formula	space group	system	functional	remark	result
Zn2Al3InO8	R-3m	-	DFT (r2SCAN)	-	ε(0) 9.7
orthorhombic PbGeSiN₄	Imma	-	DFT (PBEsol)	without LO-TO splitting	maximum zone-center phonon frequency (no LO-TO splitting) 771 cm⁻¹
SnSi7	Amm2	on the lattice of GeSi7	hybrid DFT (HSE06)	-	calculated band gap 0.60 eV
BaMnCoP2	I-4m2	-	DFT (PBEsol)	-	minimum optical phonon frequency ω_min at the Γ point (imaginary modes negative) 102.9 cm⁻¹
tetragonal SrPd₂SiAs	I4mm	using the SrPd₂SiP cell parameters	SevenNet-0 (machine-learned potential)	-	minimum optical phonon frequency ω_min at the Γ point (imaginary modes negative) 59.48 cm⁻¹
LiFeBr4	I-4	on the lattice of LiFeCl4	DFT (r2SCAN)	-	magnetic moment per atom 0.83 μ_B/atom
cubic FeTaF₆	Fm3̄m	-	CHGNet 0.3.0 (machine-learned potential)	without LO-TO splitting	maximum zone-center phonon frequency (no LO-TO splitting) 548 cm⁻¹
trigonal RbAgPbF₆	P312	-	AM05	-	formation energy per atom -1.95 eV atom⁻¹
ScAuF4	P4/mmm	-	DFT (PBEsol)	doubtful	harmonic mean of the directional hole effective masses 3.842 m₀
La2AsSe	R-3m	-	DFT (PBEsol)	-	DOS within ~0.2 eV of EF 0.397 states/eV per atom; average vF 6.279 10⁵ m/s; polycrystalline shear modulus in the Voigt-Reuss-Hill approximation 40.62 GPa; polycrystalline Young's modulus (Hill) 103.0 GPa; c11 127.3 GPa; c12 39.48 GPa
orthorhombic Mg₃Y₆Cu₂Ni	Cmmm	ε_biax = +1% in the (010) plane, all other strains zero	DFT (r2SCAN)	without LO-TO splitting	maximum zone-center phonon frequency (no LO-TO splitting) 215 cm⁻¹
ZrNb3Al2C2	P3m1	-	PET-OMAD-S (machine-learned potential)	-	minimum optical phonon frequency ω_min at the Γ point (imaginary modes negative) 76.61 cm⁻¹
monoclinic HfZrS₃Se	Pm	under uniaxial strain of +2% in the [001] direction, other dimensions fixed	r2SCAN+D3(BJ)	-	minimum optical phonon frequency ω_min at the Γ point (imaginary modes negative) 62.11 cm⁻¹
rhombohedral Ge₃La₂S₆	R3m	-	r2SCAN+rVV10	-	calculated density 4.223 g/cm³; mean nearest-neighbor separation 2.660 angstrom; lattice parameter along the a axis 3.944 angstrom; c-axis lattice parameter 60.26 angstrom; mean distance d_avg of the 6 nearest atoms from the La site 2.867 angstrom
tetragonal ZnGeAs₂ (zinc germanium diarsenide)	P4̄m2	-	DFT (LDA)	doubtful: it includes the strain energy of another functional's geometry	total energy with respect to the I4̄2d structure 22.56 meV/atom
tetragonal Hf₂WRu	P4/mmm	-	rSCAN	-	DOS within ~0.2 eV of EF 0.745 states/eV per atom; average vF 5.571 10⁵ m/s
tetragonal Ti₃WAu₂	P4/mmm	-	HISS	doubtful	magnetic moment per atom 0.22 μ_B/atom
NaLi2LaP2	P-3m1	-	DFT (r2SCAN)	-	V/N 19.2 Å3/atom
orthorhombic Mg₂LaYPd₂Si₄	C222	-	vdW-DF3-opt2	-	V/N 18.5 Å3/atom
TiPdRhGa	I-4m2	-	AM05	-	formation energy per atom -0.80 eV atom⁻¹
trigonal Li₂H₆PtO₆	P3̄	-	rVV10	-	minimum optical phonon frequency ω_min at the Γ point (imaginary modes negative) 165.2 cm⁻¹
orthorhombic ZrSc₂Pt₃Pd₃In₃	Imm2	-	DFT (LDA)	doubtful: it includes the strain energy of another functional's geometry	formation energy per atom -0.88 eV atom⁻¹
monoclinic As₄Te₄SeS	P2/m	-	r2SCAN+D3(BJ)	-	formation energy per atom -0.05 eV atom⁻¹
cubic Cs₂HfF₆ (caesium hexafluorohafnate)	Fm3̄m	-	DFT (LDA)	-	polycrystalline shear modulus in the Voigt-Reuss-Hill approximation 5.44 GPa; polycrystalline Young's modulus (Hill) 15.13 GPa; c11 28.89 GPa; c12 20.25 GPa; c44 6.34 GPa
Hf2Nb2Al3	P6/mmm	on the lattice of Hf2Zr2Al3	DFT (r2SCAN)	-	resistivity ρ at 300 K 79.9 uOhm cm
Mg3ZnO4	P-43m	at 16 GPa	hybrid DFT (HSE06)	-	calculated smallest valence-to-conduction band gap at the same k-point 4.852 eV
monoclinic ordered Cs₀.₄Li₀.₆At	C2/m	(100) biaxial strain, ε = +1.2%	PET-MAD-S 1.6 (machine-learned potential)	doubtful: it relaxed to a cell whose proportions differ from the given one's by over 8%; without LO-TO splitting	maximum zone-center phonon frequency (no LO-TO splitting) 281 cm⁻¹
cubic Nb₂CrRu	Fm3̄m	-	hybrid DFT (HSE06)	-	DOS within ~0.2 eV of EF 0.273 states/eV per atom
Ag2ScBSe4	I-4	-	hybrid DFT (HSE06)	-	formation energy per atom -0.64 eV atom⁻¹
tetragonal NbTiZnIn	P4mm	using the HfTiZnIn cell parameters	DFT (r2SCAN)	doubtful	Drude plasma energy ħω_p along the c axis 1.641 eV
tetragonal Ti₃Mn₂Fe	P4/mmm	-	DFT (PBEsol)	-	lattice parameter along the a axis 2.933 angstrom; c-axis lattice parameter 8.811 angstrom; calculated density 6.775 g/cm³; mean nearest-neighbor separation 2.540 angstrom; average distance from Fe to its 8 nearest neighbors 2.539 angstrom
Mo2P3	P-6m2	+1.5% biaxial strain in the (0001) plane	HISS	-	V/N 15.4 Å3/atom